First-principles data

r2SCAN+U predicts that Mn2O3F (space group C2) has a formation enthalpy of -2.07 eV/atom.
hybrid DFT (HSE06) gives K2AgNp2Se6 (space group P-1) a calculated VBM–CBM gap of 0.53 eV.
r2SCAN shifted to the HSE06 gap predicts that Fr2AsOF5 (space group I4mm, tetragonal) has a direct absorption onset at α = 1 μm⁻¹ of 5.32 eV, a calculated blueshift of the absorption onset from the bandgap of 0.18 eV, a direct absorption onset at α = 10 μm⁻¹ of 8.00 eV, an optical absorption coefficient for vertical transitions at a wavelength of 589 nm of 0.00 per μm and an ideal PCE at 0.5 μm absorber thickness (direct transitions only) of 0.0 %.
DFT (r2SCAN) gives FeNi12Si3 (space group P4/mmm) a V/N of 10.5 Å3/atom.
r2SCAN+U gives Ca2MnO3 (space group P-3m1) a hole effective mass in the ab plane of 12 m_e and a c-axis hole effective mass of 18 m_e.
r2SCAN+rVV10 gives C10H18CuN6S2 (space group P-1, triclinic) an effective hole mass along a direction 12 degrees from the crystallographic b axis of 14 m_e.
DFT (r2SCAN) predicts that Bi14O20(SeO4) (space group P1, triclinic) has a number of electrons in occupied 6s states per Bi atom of 1.7, a centroid of the occupied Bi 6s PDOS (E_VBM = 0) of -8.02 eV, a number of electrons in occupied 6p states per Bi atom of 1.4, a centroid of the occupied Bi 6p PDOS (E_VBM = 0) of -3.23 eV, a number of electrons in occupied 4p states per Se atom of 1.4 and a centroid of the occupied Se 4p PDOS (E_VBM = 0) of -6.12 eV.
DFT (r2SCAN) gives SrCuAgSn2 (space group I-4m2, tetragonal) a V/N of 24.2 Å3/atom.
DFT (r2SCAN) gives NbO-type tungsten mononitride a color coordinate L* of 75, a color coordinate a* of -2, a b* of -5 and a C*_ab of 5.
DFT (r2SCAN) gives Hf4SiC2S (space group P-6m2, hexagonal) a mean Bader atomic volume of hafnium of 12.6 Å³, a mean Bader atomic volume of silicon of 23.0 Å³, a mean Bader atomic volume of carbon of 14.1 Å³ and a mean Bader atomic volume of sulfur of 20.0 Å³.
r2SCAN+rVV10 gives C34H20CaO8 (space group P-1, triclinic) a C45 of -4.1 GPa, a C46 of 6.6 GPa and a C56 of -1.3 GPa.
DFT (r2SCAN) gives the 155Gd Mössbauer spectrum of KBaGdWO6 (space group F-43m, cubic) a δ(Gd) relative to the SmPd3 source of 0.47 mm/s and an e²qQ for Gd of 0.00 mm/s.